Computed values

Formula, Space group, Case, Functional, Remark, Result
MgGa2As2, "R-3m, no. 166", -, WC, -, DOS within ~0.2 eV of EF 0.087 states/eV per atom
Fe2OTe, -, sheet, revPBE, "doubtful: the cells may differ in a second way, such as a distortion that only some of them made, so their differences needn't come from the stated change", DOS within ~0.2 eV of EF 0.549 states/eV per atom; spin polarization around the Fermi energy -31.45 %; maximum site-projected spin moment 2.715 Bohr magnetons
Ni3Sn4, "C2/m, no. 12", -3% isotropic strain within the (100) plane, DFT-PBEsol, -, DOS within ~0.2 eV of EF 0.362 states/eV per atom; E(ε) − E(0) 20.14 meV atom⁻¹; ⟨σ∥⟩ (tension positive) -6.216 GPa
ordered Sn0.5Ge0.25Si0.25, "Pmm2, no. 25", +1.5% isotropic strain within the (001) plane, DFT-PBE, doubtful, DOS within ~0.2 eV of EF 0.063 states/eV per atom
Cd4SSe2Te, Pmm2, -, r2SCAN+rVV10, -, DOS within ~0.2 eV of EF 0.096 states/eV per atom
Ag3GaO3, R32, -, WC, -, DOS within ~0.2 eV of EF 0.624 states/eV per atom
CoNi2Si6, "P-3m1, no. 164", "+1.5% biaxial strain parallel to (0001), zero out-of-plane strain", DFT (LDA), -, DOS within ~0.2 eV of EF 0.214 states/eV per atom
Fe4PtNi2, "R-3m, no. 166", -, AM05, -, DOS within ~0.2 eV of EF 1.188 states/eV per atom; spin polarization around the Fermi energy -74.83 %; maximum site-projected spin moment 2.813 Bohr magnetons
HfN, P63/mmc, at 15 GPa, DFT-PBE, -, DOS within ~0.2 eV of EF 0.241 states/eV per atom
CuAlSn, "I4mm, no. 107", lattice fixed to that of CuInSn, DFT-PBEsol, -, DOS within ~0.2 eV of EF 0.422 states/eV per atom; ⟨vF⟩ 10.44 10⁵ m/s
MoReS4, "P-6m2, no. 187", at a pressure of 2 GPa, PBE+D3(BJ), -, DOS within ~0.2 eV of EF 0.526 states/eV per atom
Rb4CuBiBr3, "P-6m2, no. 187", -, RPBE, -, DOS within ~0.2 eV of EF 0.345 states/eV per atom
TiMoRu3Ir3, "P4mm, no. 99", -, DFT-PBEsol, -, DOS within ~0.2 eV of EF 0.807 states/eV per atom
PbGa, "I-4m2, no. 119", -, DFT-PBE, -, DOS within ~0.2 eV of EF 0.589 states/eV per atom; ⟨vF⟩ 10.22 10⁵ m/s
TiMo, "Pm-3m, no. 221", -, DFT (LDA), -, DOS within ~0.2 eV of EF 1.749 states/eV per atom; ⟨vF⟩ 4.123 10⁵ m/s
Mo, -, at a pressure of 4.5 GPa, DFT-PBEsol, -, DOS within ~0.2 eV of EF 0.612 states/eV per atom; ⟨vF⟩ 8.132 10⁵ m/s